Simulation summary

1. CuAu3Te2 [R-3m], (0001) surface, ending in half a plane of Cu over Te, from the bulk band edges: HSE06 ionization potential (IP) 5.32 eV
2. SrSnTeO6 [P312], (0001) surface, ending in half a plane of Sr over 3 O, from the bulk band edges: HSE06 ionization potential (IP) 5.97 eV
3. Te2SO7 [Pmn21], (010) surface, ending in half a plane of O over S, 2 O, half a plane of O and 2 Te, from the bulk band edges: HSE06 ionization potential (IP) 9.23 eV
4. Cs2In2(Te4O10)(TeO3)2 [P-1], (012) surface, ending in O over half a plane of Te, O, O and O, from the bulk band edges: r2SCAN ionization potential (IP) 6.27 eV
5. Li2AlO(BO3) [P2_1/c], (001) slab, top layer O, then B, from the bulk band edges: HSE06 ionization potential (IP) 7.56 eV
6. AgNb3O8 (101) surface [Ibam], top layer half a layer of O, then 2 O, from the bulk band edges: r2SCAN ionization potential (IP) 6.96 eV
7. Ag2AlBS4 (101) surface [I-4], top layer S, then B, from the bulk band edges: HSE06 ionization potential (IP) 6.73 eV
8. TlSn2Br5 (101) surface [I4/mcm], top layer half a layer of Br, then Br and Sn, from the bulk band edges: r2SCAN+rVV10 ionization potential (IP) 6.46 eV
9. Ca2LaSbO6 (010) surface [P2_1/c], top layer O, then O and O, from the bulk band edges: r2SCAN ionization potential (IP) 5.84 eV
10. HfVF6 (11-1) surface [C2/m], top layer half a layer of F, then F, HfVF2, F, 2 F and F, from the bulk band edges: HSE06 ionization potential (IP) 5.98 eV
11. CaNbO4 (100) surface [P-1], top layer O, then O and Ca, from the bulk band edges: HSE06 ionization potential (IP) 7.87 eV
12. ScSbTe3 [Pnma], (102) surface, ending in Sb (out of SbTe3) over Te, 2 Te (out of SbTe3), Sc and Te, from the bulk band edges: r2SCAN+rVV10 ionization potential (IP) 4.54 eV